DFT results

tetragonal CdAl2Te4 (#111); PBEsol; Debye characteristic temperature from elastic data: 189.4 K
GaAl2BAs4 (Amm2); GFN1-xTB (tight binding); Debye characteristic temperature from elastic data: 330.6 K
monoclinic Cd3In3Bi3SeS2 (#8); PBEsol; Debye characteristic temperature from elastic data: 151.4 K
hexagonal BaZnGa (#187); HSE06; Debye characteristic temperature from elastic data: 163.5 K
SrV2PdS8 (P-3); LDA+U; Debye characteristic temperature from elastic data: 287.1 K
orthorhombic HfPd3Au2 (#65); PBEsol; Debye characteristic temperature from elastic data: 289.3 K
monoclinic Al5N2AsSb2 (#8); PBEsol; Debye characteristic temperature from elastic data: 380.2 K
monoclinic ordered InAs0.2Sb0.8 (#8); PET-MAD-S 1.6+D3(BJ) (machine-learned potential); Debye characteristic temperature from elastic data: 200.0 K